Crystal  Case  Functional  Remark  Result
otherwise Cl-passivated Si(001)-2×1 surface  reaction H2Se(g) → SeH* + H* (dissociative adsorption) at the two atoms of one dimer (bare Si and bare Si), 2.36 nm² cell  transition-state theory on rev-vdW-DF2//r2SCAN+rVV10  r2SCAN+rVV10 missed its lab check on barriers  log10 of the rate constant of crossing the barrier in s⁻¹ (from the adsorbed state, 400 °C) 11.8; log10 of the rate constant of crossing the barrier in s⁻¹ (from the adsorbed state, 600 °C) 11.9; log10 of the rate constant of crossing the barrier in s⁻¹ (from the adsorbed state, 800 °C) 12.1; log10 of the rate constant of crossing the barrier in s⁻¹ (from the adsorbed state, 1000 °C) 12.2
amorphous SiO2 with 4.1 Si-CH3 per nm²  etch step (*O)2Si(CH3)2 + HF(g) + HF(g) → (*O)SiF(CH3)2 + *OH + HF(g) (HF breaking the Si-O back bond, with a second HF as the proton's relay), at the Si that starts bonded to O at 1.64, O at 1.65, C at 1.84 and C at 1.85 Å, whose 1.65 Å bond breaks, 1.45 nm² cell  transition-state theory on rev-vdW-DF2//r2SCAN+rVV10  r2SCAN+rVV10 missed its lab check on barriers; may include the release of crowding strain; one patch of a glass that a learned potential made; one site of one small amorphous model  log10 of the rate constant of crossing the barrier in s⁻¹ (from the adsorbed state, 25 °C) -5.6; log10 of the rate constant of crossing the barrier in s⁻¹ (from the adsorbed state, 250 °C) 1.6; log10 of the rate constant of crossing the barrier in s⁻¹ (from the adsorbed state, 600 °C) 5.4